We ran SevenNet-l3i5 (machine-learned potential) on Al$_{3}$HfNiPt$_{2}$Zr$_{2}$ in Imm2, no. 44 and found that its Voigt–Reuss–Hill shear modulus is 22.22 GPa, its Young's modulus E in the Hill approximation is 63.43 GPa, its largest normal-mode wavenumber at the simulation cell's Brillouin-zone center is 311.4 cm-1, its polycrystalline Poisson's ratio ν (Hill average) is 0.427, its v$_{L}$ (polycrystal) is 4.277 km/s and its speed of sound (shear waves, polycrystal) is 1.527 km/s.